First-principles data

With HSE, we obtain for trigonal MgPbZn4Te6 in P3m1 a density of 5.398 g/cm³, a mean distance to the nearest neighbour of 2.716 Å, a lattice constant a of 4.405 Å, a lattice constant c of 23.04 Å and a mean distance from the Pb site to its 4 nearest neighbours of 3.128 Å.
Calculations on BaAg2AlS4 in I-42m with r²SCAN yield a density of 4.603 g/cm³, a mean distance to the nearest neighbour of 2.454 Å, a lattice constant a of 6.803 Å, a lattice constant c of 7.923 Å and a mean distance from the S site to its 3 nearest neighbours of 2.462 Å.
Calculations on rhombohedral LiAuBr2 in R-3m with HSE yield a density of 5.492 g/cm³, a mean distance to the nearest neighbour of 2.492 Å, a lattice constant a of 4.083 Å, a lattice constant c of 22.85 Å and a mean distance from the Br site to its first shell of neighbours of 2.410 Å.
With r²SCAN, we obtain for cubic cesium lead trichloride in Pm-3m (+3% uniaxial strain along [110]) a density of 4.030 g/cm³, a mean distance to the nearest neighbour of 3.059 Å, a shortest distance from Cl to its first shell of neighbours of 2.833 Å, a longest distance from Cl to its first shell of neighbours of 2.851 Å and a mean transverse strain of -1.109 %. In experiments on unstrained CsPbCl3 (cubic perovskite, Pm-3m), the density is 4.168 g/cm³ (323 K, X-ray).